Relaxed structures from a DFT study of Ni on Ga's site at the Ga core of the Frank partial of vacancy type in GaAs (F-43m)

They can include metastable forms and reference structures, such as a clean host or a free molecule. Learned potentials proposed many of the starting structures, and made any amorphous part.

The defect in the dipole's cell (As308Ga307Ni, net moment 1 μB), relaxed in r2SCAN:
616
Lattice="21.3215 -21.2769 -1.8854 20.0624 21.2769 1.9412 0 0 16.0337" pbc="T T T"
As 23.968 -11.874 0.05
Ga 26.287 -11.04 0.027
As 26.29 -8.583 0.03
Ga 28.536 -7.614 -0.001
Ga 7.866 -6.646 0.044
As 21.699 -5.311 0.05
As 28.519 -5.209 0.013
Ga 23.997 -4.544 0.032
As 7.916 -4.174 0.032
Ga 30.557 -3.867 0.026
Ga 10.279 -3.619 -0.031
Ga 3.356 -2.958 0.03
As 24.103 -2.112 0.035
Ga 29.523 -1.691 0.029
Ga 26.368 -1.23 0.018
As 3.501 -0.472 0.043
As 37.718 -0.353 0.049
As 19.108 -18.343 0.092
Ga 21.494 -17.58 0.094
As 21.583 -15.117 0.073
Ga 23.939 -14.337 0.06
Ga 16.937 -14.112 0.078
As 16.995 -11.644 0.071
Ga 19.341 -10.953 0.065
Ga 12.428 -10.411 0.078
As 19.374 -8.502 0.062
As 12.444 -7.954 0.09
Ga 21.696 -7.756 0.051
Ga 14.811 -7.392 0.059
As 33.045 -7.398 0.06
Ga 35.269 -6.242 0.057
As 14.845 -4.959 0.061
Ga 17.19 -4.325 0.067
As 35.277 -3.722 0.058
Ga 37.639 -2.848 0.058
As 17.248 -1.906 0.09
Ga 19.564 -1.171 0.071
Ga 12.704 -0.592 0.095
Ga 14.952 2.129 0.215
As 12.598 1.742 0.87
Ga 9.469 7.585 1.79
As 7.36 6.191 1.94
As 14.088 7.673 1.926
As 9.529 10.049 1.882
Ga 11.67 11.377 1.927
Ga 27.459 -14.282 2.036
As 27.473 -11.777 2.041
Ga 29.68 -10.6 2.021
As 29.75 -8.128 2.036
Ga 25.144 -7.775 2.037
As 25.13 -5.328 2.032
Ga 27.38 -4.401 1.997
As 4.507 -3.838 2.033
Ga 6.896 -3.168 2.034
Ga 34.053 -2.895 2.05
As 27.749 -1.988 1.987
As 7.176 -0.653 2.023
As 34.079 -0.298 2.041
Ga 4.817 0.318 2.021
As 22.997 1.174 2.047
Ga 25.307 1.943 2.036
As 4.97 2.821 2.011
As 32.144 3.421 2.037
Ga 7.376 3.611 2.018
Ga 34.526 4.006 2.027
As 25.309 4.351 2.023
As 18.537 4.527 2.042
Ga 27.663 4.891 2.029
Ga 20.826 5.302 2.025
As 34.643 6.498 2.013
As 27.73 7.332 2.009
As 20.846 7.742 1.991
Ga 30.105 7.85 2.008
Ga 23.162 8.476 1.996
Ga 16.337 8.593 1.963
As 30.124 10.309 1.999
As 23.189 10.92 1.981
As 16.305 11.035 1.95
Ga 25.53 11.595 1.988
Ga 18.613 11.869 1.964
As 25.564 14.044 1.978
As 18.637 14.324 1.956
Ga 20.979 15.104 1.966
As 21.047 17.564 1.959
As 22.682 -18.406 2.103
Ga 17.938 -17.493 2.095
As 25.119 -15.144 2.067
As 18.061 -15.015 2.081
Ga 20.421 -14.279 2.078
As 20.475 -11.816 2.068
As 13.542 -11.349 2.071
Ga 22.811 -11.047 2.056
Ga 15.893 -10.723 2.074
As 22.835 -8.591 2.053
As 15.919 -8.271 2.074
As 8.959 -7.574 2.055
Ga 18.265 -7.624 2.067
Ga 11.308 -6.968 2.064
Ga 31.848 -6.703 2.067
As 18.292 -5.186 2.071
As 11.324 -4.483 2.07
Ga 20.606 -4.454 2.06
Ga 13.732 -4.113 2.067
As 31.832 -4.145 2.084
As 20.698 -2.018 2.064
As 13.708 -1.717 2.075
Ga 23.01 -1.254 2.052
Ga 16.084 -1.07 2.081
Ga 38.957 0.455 2.052
Ga 31.835 0.917 2.097
As 16.255 1.324 2.091
Ga 18.524 2.097 2.062
Ga 13.991 5.278 2.127
As 11.568 4.757 2.54
As 12.744 1.504 3.385
As 10.848 6.898 3.664
Ga 12.892 8.301 3.907
As 12.885 10.738 3.927
As 15.145 14.262 3.946
As 19.975 20.877 3.949
Ga 26.279 -11.019 4.045
As 26.293 -8.552 4.046
As 12.446 -7.945 4.045
Ga 28.52 -7.509 4.029
As 33.061 -7.42 4.041
As 28.49 -5.083 4.037
Ga 24.013 -4.551 4.048
Ga 30.451 -3.552 4.041
Ga 3.357 -2.961 4.029
Ni 29.016 -1.59 4.025
Ga 26.402 -1.234 4.044
As 3.506 -0.476 4.001
Ga 1.167 0.397 3.997
Ga 35.371 0.512 4.037
Ga 21.865 2.015 4.05
Ga 15.04 2.121 4.027
As 8.555 2.616 4.046
As 35.621 3.04 4.033
Ga 3.751 3.654 3.997
As 28.758 4.005 4.027
As 21.916 4.449 4.035
Ga 31.127 4.454 4.037
Ga 24.225 5.184 4.039
Ga 17.431 5.352 4.045
As 31.206 6.915 4.017
Ga 33.569 7.464 4.02
As 24.274 7.615 3.999
As 17.438 7.785 3.986
Ga 26.618 8.258 3.986
Ga 19.736 8.587 3.997
As 26.645 10.695 3.986
As 19.749 11.035 3.975
Ga 29.017 11.24 4
Ga 15.131 11.786 3.953
Ga 22.077 11.795 3.982
As 22.121 14.252 3.972
Ga 24.476 14.964 3.983
Ga 17.467 15.133 3.957
As 17.504 17.601 3.95
Ga 19.874 18.4 3.958
As 19.111 -18.342 4.103
Ga 21.497 -17.581 4.107
As 21.583 -15.117 4.085
Ga 23.939 -14.335 4.075
Ga 16.937 -14.116 4.083
As 23.965 -11.868 4.063
As 16.996 -11.649 4.075
Ga 19.342 -10.954 4.072
Ga 12.433 -10.401 4.059
As 19.376 -8.502 4.07
Ga 21.699 -7.758 4.06
Ga 14.81 -7.373 4.084
Ga 7.859 -6.642 4.059
Ga 35.274 -6.238 4.057
As 21.71 -5.312 4.061
As 14.836 -4.935 4.094
Ga 17.186 -4.323 4.076
As 7.901 -4.167 4.063
As 35.274 -3.718 4.05
Ga 37.637 -2.848 4.064
As 24.136 -2.12 4.052
As 17.248 -1.903 4.066
Ga 19.564 -1.166 4.056
Ga 12.708 -0.783 4.134
As 37.72 -0.353 4.055
Ga 8.249 0.112 4.148
As 30.552 0.154 4.06
As 26.407 1.141 4.053
As 19.564 1.265 4.091
As 15.167 4.516 4.086
Ga 10.269 -3.644 4.176
Ga 11.027 3.099 4.252
As 10.354 -1.224 4.815
Ga 28.694 1.671 4.776
Ga 9.556 7.341 5.787
As 9.596 9.897 5.833
As 7.348 6.154 5.901
As 13.991 7.542 5.938
Ga 11.675 11.347 5.924
Ga 27.493 -14.303 6.046
As 27.488 -11.794 6.035
Ga 29.71 -10.644 5.952
As 29.764 -8.157 6
Ga 31.848 -6.703 6.01
As 31.832 -4.143 6.001
As 4.471 -3.853 6.042
Ga 4.669 0.339 6.031
Ga 31.918 0.798 6.012
As 22.95 1.161 6.049
Ga 25.23 1.906 6.041
As 4.954 2.823 6
As 32.145 3.362 6.017
Ga 7.377 3.603 6.018
Ga 34.514 3.998 6.033
As 25.344 4.332 6.025
Ga 27.689 4.999 5.996
Ga 20.81 5.291 6.04
As 34.642 6.492 6.026
As 27.719 7.409 5.998
As 20.858 7.734 5.997
Ga 30.107 7.866 6.014
Ga 16.25 8.525 5.98
Ga 23.171 8.476 6
As 30.13 10.322 6.007
As 23.19 10.918 5.988
As 16.282 10.988 5.962
Ga 25.536 11.575 5.995
Ga 18.593 11.846 5.974
As 25.564 14.031 5.989
As 18.628 14.309 5.964
Ga 20.971 15.096 5.972
As 21.045 17.559 5.963
As 22.694 -18.405 6.115
Ga 17.936 -17.491 6.103
As 25.137 -15.144 6.075
As 18.059 -15.012 6.09
Ga 20.418 -14.278 6.086
As 20.474 -11.815 6.078
As 13.534 -11.324 6.077
Ga 22.807 -11.044 6.067
Ga 15.894 -10.734 6.079
As 22.833 -8.588 6.065
As 15.921 -8.288 6.076
Ga 25.141 -7.769 6.054
As 8.973 -7.582 6.061
Ga 18.264 -7.628 6.075
Ga 11.357 -7.096 6.076
As 25.13 -5.323 6.063
As 18.288 -5.192 6.076
As 11.41 -4.667 6.083
Ga 20.602 -4.46 6.065
Ga 27.378 -4.391 6.073
Ga 13.744 -4.01 6.1
Ga 6.838 -3.17 6.064
Ga 34.068 -2.915 6.055
As 20.67 -2.026 6.065
As 27.769 -1.98 6.088
As 13.856 -1.565 6.141
Ga 22.987 -1.265 6.05
Ga 16.205 -1.028 6.087
As 6.926 -0.638 6.084
As 34.151 -0.33 6.057
Ga 38.967 0.454 6.061
As 16.055 1.376 6.133
Ga 18.389 2.112 6.079
As 18.508 4.538 6.069
Ga 13.895 5.091 6.072
As 12.108 3.445 6.384
As 10.384 -1.188 7.342
Ga 28.639 1.79 7.257
As 10.705 6.876 7.841
Ga 12.825 8.224 7.933
As 12.868 10.69 7.93
As 15.139 14.256 7.95
Ga 26.286 -11.04 8.046
Ga 28.535 -7.614 8.032
As 33.046 -7.398 8.021
As 28.518 -5.21 8.046
As 7.916 -4.175 8.049
Ga 10.279 -3.619 7.985
Ga 3.356 -2.958 8.047
Ga 26.37 -1.231 8.042
Ga 8.336 0.208 7.963
Ga 1.166 0.399 8.036
As 26.412 1.149 8.031
As 8.587 2.825 8.045
As 35.62 3.043 8.04
Ga 3.771 3.655 8.005
As 28.742 4.089 8.001
As 21.925 4.447 8.037
Ga 31.13 4.452 8.005
Ga 24.23 5.186 8.012
As 31.212 6.917 8.014
Ga 33.568 7.485 8.022
As 24.272 7.615 8.01
As 17.446 7.785 7.981
Ga 26.619 8.245 8.018
Ga 19.743 8.584 7.991
As 26.643 10.685 8.005
As 19.75 11.032 7.98
Ga 29.012 11.238 8.009
Ga 15.111 11.772 7.955
Ga 22.076 11.79 7.989
As 22.113 14.245 7.98
Ga 24.463 14.953 7.987
Ga 17.464 15.131 7.963
As 17.506 17.602 7.955
Ga 19.881 18.403 7.965
As 20 20.881 7.957
As 19.109 -18.342 8.109
Ga 21.494 -17.579 8.111
As 21.583 -15.117 8.089
Ga 23.939 -14.337 8.077
Ga 16.945 -14.104 8.094
As 23.967 -11.874 8.067
As 16.999 -11.638 8.087
Ga 19.344 -10.95 8.082
Ga 12.429 -10.409 8.094
As 26.289 -8.583 8.052
As 19.375 -8.499 8.08
As 12.445 -7.953 8.106
Ga 21.697 -7.755 8.071
Ga 14.812 -7.391 8.076
Ga 7.867 -6.646 8.06
Ga 35.27 -6.242 8.064
As 21.7 -5.31 8.073
As 14.846 -4.958 8.078
Ga 23.997 -4.544 8.066
Ga 17.19 -4.325 8.083
Ga 30.558 -3.873 8.059
As 35.278 -3.723 8.061
Ga 37.64 -2.848 8.071
As 24.104 -2.113 8.059
As 17.247 -1.905 8.104
Ga 29.522 -1.699 8.071
Ga 19.563 -1.171 8.081
Ga 12.704 -0.592 8.111
As 3.501 -0.472 8.06
As 37.722 -0.353 8.069
As 30.556 0.471 8.05
Ga 35.374 0.516 8.068
As 19.568 1.26 8.052
Ga 21.868 2.013 8.053
As 15.108 4.532 8.117
Ga 17.387 5.354 8.078
Ga 14.953 2.126 8.233
Ga 10.729 4.365 8.16
As 12.599 1.741 8.887
Ga 9.47 7.585 9.798
As 14.088 7.673 9.938
As 9.529 10.049 9.885
Ga 11.671 11.377 9.913
Ga 29.686 -10.619 10.032
As 29.764 -8.157 10.05
Ga 27.408 -4.386 10.047
As 4.508 -3.84 10.049
As 7.176 -0.654 10.04
Ga 4.817 0.318 10.038
Ga 25.303 1.95 10.042
As 4.971 2.821 10.027
As 32.16 3.468 10.038
Ga 7.377 3.611 10.034
Ga 34.543 4.027 10.042
As 25.304 4.356 10.036
Ga 27.653 4.908 10.024
Ga 20.827 5.302 10.04
As 7.361 6.191 9.953
As 34.651 6.514 10.03
As 27.729 7.344 10.015
As 20.847 7.742 10.008
Ga 30.107 7.85 10.02
Ga 23.163 8.476 10.011
Ga 16.338 8.593 9.978
As 30.125 10.31 10.014
As 23.189 10.92 9.997
As 16.305 11.035 9.965
Ga 25.532 11.591 9.999
Ga 18.614 11.868 9.98
As 25.565 14.042 9.992
As 18.638 14.324 9.971
Ga 20.979 15.103 9.982
As 21.047 17.563 9.975
As 22.682 -18.407 10.12
Ga 17.94 -17.491 10.112
As 25.119 -15.146 10.084
As 18.063 -15.012 10.098
Ga 20.423 -14.278 10.095
Ga 27.46 -14.288 10.051
As 20.477 -11.814 10.085
As 27.474 -11.786 10.057
As 13.546 -11.34 10.088
Ga 22.813 -11.045 10.074
Ga 15.897 -10.718 10.091
As 22.838 -8.587 10.071
As 15.92 -8.267 10.091
Ga 25.148 -7.768 10.058
As 8.96 -7.574 10.072
Ga 18.266 -7.622 10.085
Ga 11.309 -6.967 10.081
Ga 31.89 -6.768 10.055
As 25.15 -5.318 10.06
As 18.289 -5.184 10.089
As 11.324 -4.482 10.086
Ga 20.602 -4.453 10.079
As 31.893 -4.257 10.061
Ga 13.732 -4.112 10.083
Ga 6.896 -3.169 10.051
Ga 34.065 -2.922 10.065
As 20.686 -2.017 10.078
As 27.72 -1.955 10.06
As 13.707 -1.716 10.092
Ga 22.992 -1.247 10.064
Ga 16.084 -1.069 10.097
As 34.078 -0.302 10.062
Ga 38.959 0.455 10.071
Ga 31.884 0.987 10.055
As 22.992 1.179 10.06
As 16.255 1.324 10.11
Ga 18.523 2.097 10.078
As 18.537 4.527 10.059
Ga 13.991 5.277 10.142
As 11.567 4.759 10.553
As 12.744 1.506 11.404
As 10.846 6.899 11.676
Ga 12.888 8.306 11.915
As 12.878 10.744 11.928
Ga 28.514 -7.582 12.044
Ga 3.356 -2.962 12.045
Ga 29.529 -1.694 12.038
As 3.507 -0.477 12.017
Ga 1.169 0.396 12.014
Ga 15.039 2.124 12.045
Ga 3.751 3.652 12.013
As 31.212 6.929 12.034
Ga 33.575 7.476 12.037
As 24.274 7.618 12.016
As 17.437 7.786 12.003
Ga 26.616 8.265 11.999
Ga 19.736 8.586 12.014
As 26.645 10.7 12.001
As 19.748 11.035 11.992
Ga 29.019 11.24 12.016
Ga 15.128 11.784 11.966
Ga 22.077 11.794 11.999
As 15.143 14.26 11.956
As 22.121 14.251 11.989
Ga 24.476 14.961 11.999
Ga 17.465 15.133 11.972
As 17.504 17.601 11.965
Ga 19.874 18.399 11.974
As 19.976 20.877 11.967
As 19.109 -18.344 12.12
Ga 21.495 -17.583 12.124
As 21.581 -15.12 12.102
Ga 23.937 -14.342 12.092
Ga 16.943 -14.109 12.1
As 23.961 -11.877 12.08
As 16.999 -11.643 12.092
Ga 19.344 -10.951 12.089
Ga 26.275 -11.04 12.062
Ga 12.436 -10.397 12.077
As 26.282 -8.581 12.063
As 19.377 -8.501 12.087
As 12.447 -7.941 12.062
Ga 21.699 -7.756 12.077
Ga 14.81 -7.371 12.102
As 33.074 -7.45 12.059
Ga 7.86 -6.642 12.076
Ga 35.278 -6.252 12.075
As 21.709 -5.311 12.078
As 28.502 -5.185 12.054
As 14.835 -4.933 12.111
Ga 24.01 -4.546 12.066
Ga 17.184 -4.322 12.093
As 7.902 -4.167 12.08
Ga 30.55 -3.867 12.058
As 35.284 -3.728 12.068
Ga 37.643 -2.847 12.081
As 24.096 -2.113 12.069
As 17.245 -1.902 12.084
Ga 19.558 -1.163 12.073
Ga 26.357 -1.228 12.064
As 37.717 -0.352 12.073
As 30.543 0.491 12.062
Ga 35.368 0.517 12.057
As 26.399 1.151 12.061
As 19.562 1.267 12.108
Ga 21.863 2.019 12.065
As 8.555 2.616 12.062
As 35.621 3.047 12.05
As 28.739 4.106 12.054
As 15.166 4.519 12.104
As 21.916 4.452 12.052
Ga 31.127 4.471 12.055
Ga 24.224 5.189 12.057
Ga 17.431 5.353 12.062
Ga 10.269 -3.643 12.193
Ga 12.709 -0.782 12.152
Ga 8.25 0.112 12.165
Ga 11.026 3.101 12.267
As 10.354 -1.223 12.833
Ga 28.619 1.818 12.816
Ga 9.558 7.334 13.804
As 9.6 9.883 13.848
As 7.349 6.149 13.918
Ga 11.681 11.328 13.942
Ga 29.716 -10.663 13.974
As 29.777 -8.186 14.018
As 27.739 -1.95 14.049
Ga 4.669 0.338 14.047
As 4.954 2.821 14.017
As 32.156 3.405 14.049
Ga 7.377 3.601 14.035
As 25.344 4.339 14.044
Ga 27.675 5.052 14.035
As 34.649 6.506 14.044
As 27.713 7.449 14.026
As 13.983 7.553 13.955
As 20.859 7.734 14.015
Ga 30.11 7.87 14.036
Ga 16.247 8.527 13.996
Ga 23.172 8.477 14.019
As 30.133 10.326 14.026
As 23.19 10.919 14.006
As 16.277 10.99 13.978
Ga 25.536 11.574 14.013
Ga 18.59 11.846 13.991
As 25.564 14.03 14.007
As 18.624 14.309 13.981
Ga 20.969 15.095 13.989
As 21.044 17.558 13.98
As 22.694 -18.406 14.132
Ga 17.935 -17.491 14.12
As 25.137 -15.147 14.092
As 18.058 -15.012 14.107
Ga 20.418 -14.278 14.104
Ga 27.494 -14.309 14.065
As 20.475 -11.814 14.095
As 27.489 -11.803 14.053
As 13.534 -11.324 14.095
Ga 22.809 -11.043 14.084
Ga 15.894 -10.734 14.097
As 22.837 -8.585 14.081
As 15.92 -8.288 14.094
Ga 25.145 -7.763 14.067
As 8.973 -7.58 14.078
Ga 18.263 -7.628 14.092
Ga 11.357 -7.096 14.094
Ga 31.888 -6.765 14.057
As 25.15 -5.313 14.069
As 18.285 -5.192 14.093
As 11.41 -4.666 14.101
Ga 20.597 -4.459 14.08
Ga 27.407 -4.377 14.058
As 31.892 -4.251 14.059
Ga 13.744 -4.01 14.118
As 4.471 -3.854 14.059
Ga 6.838 -3.17 14.081
Ga 34.079 -2.937 14.073
As 20.658 -2.025 14.085
Ga 22.969 -1.258 14.071
Ga 16.206 -1.027 14.106
As 6.927 -0.638 14.101
As 34.133 -0.332 14.069
Ga 38.967 0.453 14.078
Ga 31.937 0.868 14.066
As 22.946 1.168 14.067
Ga 25.226 1.911 14.056
Ga 18.39 2.113 14.097
Ga 34.528 4.017 14.053
As 18.508 4.539 14.087
Ga 13.892 5.1 14.089
Ga 20.811 5.291 14.059
As 13.857 -1.564 14.159
As 16.056 1.377 14.151
As 12.107 3.451 14.4
Ga 28.621 1.815 15.29
As 10.384 -1.188 15.36
As 10.703 6.878 15.864
Ga 8.336 0.208 15.981
As 26.403 1.149 16.049
Ga 3.77 3.653 16.022
As 28.737 4.112 16.022
Ga 31.128 4.453 16.05
Ga 24.232 5.185 16.034
As 31.212 6.918 16.04
Ga 33.569 7.485 16.043
As 24.272 7.615 16.03
As 17.444 7.786 15.997
Ga 12.822 8.228 15.959
Ga 19.741 8.584 16.008
As 12.861 10.696 15.963
As 26.642 10.691 16.03
As 19.748 11.032 15.997
Ga 29.012 11.239 16.027
Ga 15.107 11.77 15.976
Ga 22.075 11.79 16.006
As 22.111 14.245 15.997
As 15.136 14.254 15.974
Ga 24.462 14.952 16.004
Ga 17.462 15.131 15.983
As 17.505 17.602 15.975
Ga 19.88 18.402 15.983
As 20 20.88 15.974
Ga 1.166 0.398 16.053
As 30.541 0.488 16.065
Ga 35.368 0.515 16.08
As 19.57 1.26 16.071
Ga 21.869 2.013 16.075
As 8.587 2.825 16.063
As 35.618 3.042 16.057
As 21.926 4.448 16.058
As 15.106 4.535 16.132
Ga 17.386 5.355 16.096
Ga 26.615 8.255 16.053
Ga 10.729 4.367 16.181
